{"compound": "WMoGeSi3", "space_group": "P4mm", "method": "optB88-vdW", "volume [Å³/atom]": 14}
{"compound": "MgZnCo4S8", "space_group": "F-43m", "system": "-3% biaxial strain in the (111) plane, other dimensions held", "method": "GW (G0W0@r2SCAN)", "remark": "doubtful: the k-points may have missed a band edge, or a crossing of bands", "calculated band gap [eV]": 1.4}
{"compound": "Ba₂PtCuAl₄", "space_group": "Amm2, orthorhombic", "method": "SevenNet-l3i5 (machine-learned potential)", "bulk modulus [GPa]": 48}
{"compound": "Cd₂Pb₂Sb₃P", "space_group": "C2, monoclinic", "method": "DFT (PBEsol)", "density [g/cm³]": 6.479, "mean distance to the nearest neighbour [Å]": 2.663, "lattice constant a [Å]": 14.26, "lattice constant b [Å]": 6.466, "lattice constant c [Å]": 6.380, "β of the conventional cell [°]": 115.5}
{"compound": "Ti₄ZnRh", "space_group": "P4/nmm, tetragonal", "system": "-0.75% [110] uniaxial strain", "method": "DFT (r2SCAN)", "density of states within about 0.4 eV of the Fermi level [states/eV per atom]": 0.641, "energy relative to the unstrained cell [meV/atom]": 0.545, "uniaxial stress, positive in tension [GPa]": -1.143}
{"compound": "ScInCS", "space_group": "P2/m, monoclinic", "system": "+1% [001] uniaxial strain", "method": "PET-MAD-S 1.6 (machine-learned potential)", "energy relative to the unstrained cell [meV/atom]": 0.902, "uniaxial stress, positive in tension [GPa]": 1.777}
{"compound": "Mn₃Fe₇Pt₂Pd₂", "space_group": "P4mm, tetragonal", "method": "SevenNet-l3i5 (machine-learned potential)", "remark": "not the ground state", "lowest optical phonon at the zone centre (negative if imaginary) [cm⁻¹]": 31.37}
{"compound": "CrPS₃", "space_group": "C2/m, monoclinic", "method": "hybrid DFT (HSE06)", "net magnetic moment [μB/atom]": 0.6}
{"compound": "Ta₂Cr₃", "space_group": "I4/mmm, tetragonal", "method": "DFT (PBEsol)", "formation energy [eV/atom]": 0.0}
{"compound": "K₂Li₂HfTe₄", "space_group": "C2/m, monoclinic", "method": "rev-vdW-DF2", "remark": "doubtful", "hole mass (harmonic mean over directions) [m_e]": 0.364}
{"compound": "Zr12In2BiSb", "space_group": "Fm-3", "method": "DFT (r2SCAN)", "lattice constant a [Å]": 11.31, "density [g/cm³]": 7.590, "mean distance to the nearest neighbour [Å]": 2.892}
{"compound": "HgIrLi2", "space_group": "I4/mmm", "method": "DFT (PBEsol)", "remark": "doubtful", "mean Fermi velocity [10⁵ m/s]": 6.165}